Calculated properties

## Ba3Sr2Pt (Immm), (010)-oriented surface, 12.3 Å thick film
r2SCAN results
calculated VBM–CBM gap: 0.00 eV

## Ga2AlP3 (Cc)
r2SCAN results
volume: 20.4 Å³/atom

## manganese monogermanide (MnGe) (P6/mmm), (10-10)-oriented surface, 11.6 Å thick film
PBEsol results
D(E) averaged from about 0.2 eV below to about 0.2 eV above E_F: 0.526 states/eV per atom
electron spin polarization in an energy window around E_F: -6.63 %
largest on-site spin moment: 2.080 μ_B

## CaAgCu2Ni2 (Imm2)
PBEsol results
D(E) averaged from about 0.4 eV below to about 0.4 eV above E_F: 0.767 states/eV per atom
G_VRH: 55.52 GPa
Young's modulus E in the Hill approximation: 144.5 GPa
E_mix (ref. CaAgCu4 and CaAgNi4, both F-43m): -5.783 meV atom⁻¹
VRH Poisson's ratio: 0.301
longitudinal sound speed in the polycrystalline material: 5.021 km s⁻¹

## Pd3Sn4 (C2/m)
PBEsol results
cell length a: 7.352 angstrom
lattice constant b: 4.255 angstrom
lattice parameter c: 9.610 angstrom
mass per unit volume: 9.070 g/cm^3
average nearest-neighbor distance: 2.699 angstrom
Pd–neighbour distance averaged over the 8 closest atoms: 2.756 angstrom

## VMo4 (C2/m)
r2SCAN+SOC results
calculated VBM–CBM gap: 0.00 eV

## CaFe2SiP (I4mm), neutral Si antisite on the Fe site (SiFe), vs. pure elements, 25 atoms/cell
PBEsol results
formation energy: 1.53 eV

## Hf2ZrTaS8 (P2/m), neutral Zr-on-Hf antisite (site 1 of 2), 24-atom cell
r2SCAN+D3(BJ) results
avg. 1NN radial relaxation around the defect (+ outward, − inward): 0.018 angstrom
maximum atomic displacement in the host lattice: 0.018 angstrom